According to HSE06 hybrid DFT, Ag2ZnSnTe4 [I-42m] has a computed E<sub>g</sub> (direct) of 0.464 eV and a reciprocal of the direction-averaged inverse hole effective mass of 0.153 mₑ. At the r2SCAN meta-GGA level, Mg2Zn3S3Se2 [Cm] shows an atomic volume of 22.0 Å³ per atom. According to r2SCAN meta-GGA, Pb<sub>2</sub>Zn<sub>2</sub>S<sub>3</sub>Se [R-3m] has a minimum optical phonon frequency ω<sub>min</sub> at the Γ point (imaginary modes negative) of -114.9 1/cm. At the DFT-LDA level, SrCaAu<sub>2</sub>Sb<sub>2</sub> [Cm] shows an atomic volume of 25.8 Å³ per atom. According to MEAM (force field), MoPt2-type VPt2 [Immm] (+1% biaxial strain in the (001) plane) (remark: without LO-TO splitting) has a highest optical phonon frequency at Γ of 306 1/cm. According to r2SCAN meta-GGA, CdZnS<sub>2</sub> [P-4m2] (P = 0.5 GPa) has an atomic volume of 22.2 Å³ per atom. According to BEEF-vdW, TiSiC<sub>2</sub> [P-4m2] has a formation energy of -0.09 eV per atom. According to r2SCAN+SOC, SrBi<sub>2</sub>S<sub>6</sub> [P-31m] (+1% [1-100] uniaxial strain) has an atomic volume of 28.2 Å³ per atom.